formula & space group & functional & remark & result & measured \\
\hline
NaAg3Ti2Se6 & P1 & r²SCAN+rVV10 & - & shear modulus 16 GPa; Young's modulus 44 GPa & - \\
Sr3Pb2Ti6SnO18 & Cm & r²SCAN & - & volume 13.1 Å³ per atom & - \\
Hf2O(SO4)3 & R-3c & r²SCAN & - & static permittivity 9.0 & - \\
ilmenite ZnSnO$_3$ & - & r²SCAN & - & net moment 0.00 μB per atom & - \\
KVO3 & Pbcm & r²SCAN+rVV10 & - & density 3.02 g/cm³; energy above competing phases -21 meV/atom; cohesive energy 5.45 eV/atom & density 2.848 g/cm³ (orthorhombic, calculated from measured cell, X-ray density) \\
Co1 Fe3 Pa2 & P6$_3$/mmc & r²SCAN, for the best-conducting or the mean polarisation & above a zero of ε1 at 0.43 eV that is too damped to count & energy of the lowest plasmon for the best-conducting or the mean polarisation 15.37 eV & - \\
Ge1 O8 Sn3(1 0 0) slab & Cmmm & r²SCAN & - & ionization potential 7.91 eV & - \\
Co1 Ni5 Si2(1 1 1) slab & P4/mmm & r²SCAN & - & surface energy 2.37 J/m² & - \\
Bi2 O12 Sr2 Ti3 Zn1(1 1 0) slab & C2 & r²SCAN & may be polar & surface energy 1.38 J/m² & - \\
Mg2 N2 Zn1(11$\bar{2}$0) slab & R$\bar{3}$m & r²SCAN & - & surface energy 1.14 J/m² & - \\
Cs1 O4 Pu1 & P2$_1$/c & r²SCAN & - & largest atomic moment 0.97 μB; magnetisation 0.00 T; lead of parallel spins over the best other order -9 meV per magnetic atom & - \\
Al1 C2 Li1 N4 & Pbcn & HSEsol & - & energy of formation -0.61 eV per atom & - \\
Mg1 O8 P2 Sn1 & C2/m & r²SCAN & - & energy of formation -2.42 eV per atom & - \\
Al2 Sb1 Te1 & P$\bar{3}$m1 & HSE & - & theoretical least direct gap 1.22 eV & - \\
C3 Nb2 Zr1 & I4/mmm & r²SCAN & - & resistivity at 300 K of a square wire 8 nm wide in r2SCAN 27.5 μΩ cm & - \\
Hg1 Mg3 S4 & P$\bar{3}$m1 & r²SCAN & - & density 4.10 g/cm³; cohesive energy 3.43 eV/atom & - \\